Computed values

formula & space group & case & functional & static ε$_r$ \\
\hline
NaAlAsH & P63mc & at 12 GPa & GGA-PBEsol & 9.6 \\
GaInMg$_4$P$_2$N$_8$ & Pm & - & GGA-PBEsol & 9.5 \\